DFT results

## MgZnO₂ (Pmc2₁) with Al replacing 3.12% of the Zn atoms, a dopant density of 6.6×10²⁰ cm⁻³, ordered alloy, periodic array of neutral dopants, at the undoped r2SCAN lattice, no spin-orbit coupling
LAK on r2SCAN geometries results
remark: the same calculation in HSE06 missed its lab check
Fermi level above the valence band edge: 3.570 eV
rise of the absorption edge: 0.721 eV
optical effective mass of the electrons: 0.442 m_e
unscreened plasma energy: 1.44 eV